First-principles data

crystal; space group; functional; result
orthorhombic Sc₂SrTe₄; Pnma; Boltzmann equation in r2SCAN; "fraction of the phonon thermal conductivity carried by interband tunneling at 300 K (r2SCAN BTE) 12.29 %; maximum-to-minimum directional phonon thermal conductivity ratio at 300 K from the r²SCAN functional 2.36; smallest principal value of the lattice thermal conductivity tensor at 300 K calculated with the r²SCAN functional 1.15 W/m-K; r2SCAN average phonon linewidth-to-frequency ratio at 300 K 1.7 %; r2SCAN BTE lattice thermal conductivity at 300 K, averaged over x, y and z 1.76 W/m-K"
rhombohedral Ba₂O₁₆Zr₇; R3̄; Boltzmann equation in r2SCAN; "fraction of the phonon thermal conductivity carried by interband tunneling at 300 K (r2SCAN BTE) 13.83 %; highest-to-lowest directional ratio of lattice thermal conductivity κl at 300 K obtained by solving the BTE with r2SCAN force constants 1.33; smallest principal value of the lattice thermal conductivity tensor at 300 K calculated with the r²SCAN functional 4.46 W/m-K; ⟨Γ/ω⟩ (phonon BTE, r2SCAN, 300 K) 2.55 %; r2SCAN BTE lattice thermal conductivity at 300 K, averaged over x, y and z 4.95 W/m-K"
Cu2HgSiTeS3; Cm; Boltzmann equation in r2SCAN; "fraction of the phonon thermal conductivity carried by interband tunneling at 300 K (r2SCAN BTE) 11.23 %; highest-to-lowest directional ratio of lattice thermal conductivity κl at 300 K obtained by solving the BTE with r2SCAN force constants 1.63; minimum principal component of κph(300 K) from the BTE at the r²SCAN level 0.67 W/m-K; ⟨Γ/ω⟩ (phonon BTE, r2SCAN, 300 K) 4.84 %; r2SCAN BTE lattice thermal conductivity at 300 K, averaged over x, y and z 0.93 W/m-K"
monoclinic ordered CdGeAs₁.₅P₀.₅; C2; Boltzmann equation in r2SCAN+rVV10; "fraction of the phonon thermal conductivity carried by interband tunneling at 300 K (r2SCAN BTE) 0.87 %; highest-to-lowest directional ratio of lattice thermal conductivity κl at 300 K obtained by solving the BTE with r2SCAN force constants 1.07; minimum principal component of κph(300 K) from the BTE at the r²SCAN level 6.85 W/m-K; ⟨Γ/ω⟩ (phonon BTE, r2SCAN, 300 K) 1.20 %; isotropically averaged lattice contribution to the thermal conductivity at 300 K (vdW-corrected r2SCAN) 7.16 W/m-K"
Cu2WSe4; I-42m; Boltzmann equation in r2SCAN+rVV10; "fraction of the phonon thermal conductivity carried by interband tunneling at 300 K (r2SCAN BTE) 1.00 %; highest-to-lowest directional ratio of lattice thermal conductivity κl at 300 K obtained by solving the BTE with r2SCAN force constants 4.70; minimum principal component of κph(300 K) from the BTE at the r²SCAN level 1.33 W/m-K; ⟨Γ/ω⟩ (phonon BTE, r2SCAN, 300 K) 1.10 %; r2SCAN BTE lattice thermal conductivity at 300 K, averaged over x, y and z 4.60 W/m-K"
chalcopyrite MgP₂Sn; -; Boltzmann equation in r2SCAN+rVV10; "fraction of the phonon thermal conductivity carried by interband tunneling at 300 K (r2SCAN BTE) 0.72 %; highest-to-lowest directional ratio of lattice thermal conductivity κl at 300 K obtained by solving the BTE with r2SCAN force constants 1.13; minimum principal component of κph(300 K) from the BTE at the r²SCAN level 17.90 W/m-K; ⟨Γ/ω⟩ (phonon BTE, r2SCAN, 300 K) 0.75 %; r2SCAN BTE lattice thermal conductivity at 300 K, averaged over x, y and z 18.70 W/m-K"
ilmenite NaBiO3; R-3; Boltzmann equation in r2SCAN; "fraction of the phonon thermal conductivity carried by interband tunneling at 300 K (r2SCAN BTE) 3.95 %; highest-to-lowest directional ratio of lattice thermal conductivity κl at 300 K obtained by solving the BTE with r2SCAN force constants 2.70; minimum principal component of κph(300 K) from the BTE at the r²SCAN level 2.41 W/m-K; ⟨Γ/ω⟩ (phonon BTE, r2SCAN, 300 K) 2.13 %; κl,avg at T = 300 K (r²SCAN) 5.13 W/m-K"
ScBr2Cl; C2/m; Boltzmann equation in r2SCAN+rVV10; "fraction of the phonon thermal conductivity carried by interband tunneling at 300 K (r2SCAN BTE) 6.00 %; highest-to-lowest directional ratio of lattice thermal conductivity κl at 300 K obtained by solving the BTE with r2SCAN force constants 4.22; lattice thermal conductivity along the least conductive direction at 300 K (dispersion-corrected r2SCAN) 0.67 W/m-K; average frequency-normalised phonon broadening at 300 K from r2SCAN including dispersion interactions 2.4 %; r2SCAN BTE lattice thermal conductivity at 300 K, averaged over x, y and z 1.93 W/m-K"
rhombohedral ErOSi; R3̄m; Boltzmann equation in r2SCAN; "fraction of the phonon thermal conductivity carried by interband tunneling at 300 K (r2SCAN BTE) 0.68 %; highest-to-lowest directional ratio of lattice thermal conductivity κl at 300 K obtained by solving the BTE with r2SCAN force constants 2.38; minimum principal component of κph(300 K) from the BTE at the r²SCAN level 7.61 W/m-K; ⟨Γ/ω⟩ (phonon BTE, r2SCAN, 300 K) 1.10 %; r2SCAN BTE lattice thermal conductivity at 300 K, averaged over x, y and z 14.58 W/m-K; average lattice thermal conductivity at 300 K for a grain size of 20 nm (r2SCAN) 4.25 W/m-K"
tetragonal Ca₃O₈Ta₂; I4₁/a; Boltzmann equation in r2SCAN; "fraction of the phonon thermal conductivity carried by interband tunneling at 300 K (r2SCAN BTE) 35.98 %; ⟨Γ/ω⟩ (phonon BTE, r2SCAN, 300 K) 3.54 %"
orthorhombic Na₂O₂Pt; Immm; Boltzmann equation in r2SCAN; "fraction of the phonon thermal conductivity carried by interband tunneling at 300 K (r2SCAN BTE) 0.87 %; highest-to-lowest directional ratio of lattice thermal conductivity κl at 300 K obtained by solving the BTE with r2SCAN force constants 7.12; minimum principal component of κph(300 K) from the BTE at the r²SCAN level 6.67 W/m-K; ⟨Γ/ω⟩ (phonon BTE, r2SCAN, 300 K) 1.41 %; κl,avg at T = 300 K (r²SCAN) 21.28 W/m-K"
Rb2Zn5As4; Cmcm; Boltzmann equation in r2SCAN+rVV10; "fraction of the phonon thermal conductivity carried by interband tunneling at 300 K (r2SCAN BTE) 16.41 %; highest-to-lowest directional ratio of lattice thermal conductivity κl at 300 K obtained by solving the BTE with r2SCAN force constants 1.42; minimum principal component of κph(300 K) from the BTE at the r²SCAN level 1.33 W/m-K; ⟨Γ/ω⟩ (phonon BTE, r2SCAN, 300 K) 4.18 %; r2SCAN BTE lattice thermal conductivity at 300 K, averaged over x, y and z 1.69 W/m-K"